Computed values

the reaction Ru(CH2CHCH2)2(cod)* → Ru(CH2CHCH2)(cod)* + CH2CHCH2* on Ru(0001) precovered with 10.1 H per nm² (1.59 nm² cell, cod: 1,5-cyclooctadiene) was studied in RPBE//rev-vdW-DF2 (remark: the search may have missed a lower arrangement of the layer; the clean surface's value is doubtful), where its coverage-induced shift of the transition-state energy from its clean-surface value, both relative to the gas phase equals 0.28 eV.
*Rh(CH<sub>2</sub>CHCH<sub>2</sub>)(CO)<sub>2</sub> → *Rh(CO)<sub>2</sub> + *CH<sub>2</sub>CHCH<sub>2</sub> on Rh(211) (CH<sub>2</sub>CHCH<sub>2</sub> precoverage 1.9 nm⁻²) (in-plane cell area 1.07 nm²) was studied in r²SCAN+rVV10//rev-vdW-DF2 (remark: the same calculation in rev-vdW-DF2 missed its lab check on clean surfaces' barriers; the layer rearranges into a higher form than its reference, and a lower one may exist; the clean surface was searched harder than the layer; the slab's lower magnetic state isn't used; the clean surface's value is doubtful), where its coverage-induced shift of the transition-state energy from its clean-surface value, both relative to the gas phase equals 0.79 eV.
the reaction Mo(CH2CHCH2)Cp(CO)2* → Mo(CH2CHCH2)(CO)2* + (Cp)* on Mo(110) precovered with 4.6 O per nm² (in-plane cell area 1.75 nm²) was studied in rev-vdW-DF2 (remark: this method missed its lab check on clean surfaces' barriers; the barrier may be too high, as the path starts above the reactants' lowest state; DFT didn't follow the whole path; the clean surface's value is doubtful), where its coverage-induced shift of the transition-state energy from its clean-surface value, both relative to the gas phase equals 1.18 eV.
the reaction Ir(hfac)(CO)<sub>2</sub>* → Ir(hfac)(CO)* + CO* on Ir(211) precovered with 2.2 Si per nm² (1.82 nm² cell, hfac: hexafluoroacetylacetonate) was studied in RPBE//rev-vdW-DF2 (remark: it binds differently on the clean surface), where its coverage-induced shift of the transition-state energy from its clean-surface value, both relative to the gas phase equals 0.97 eV.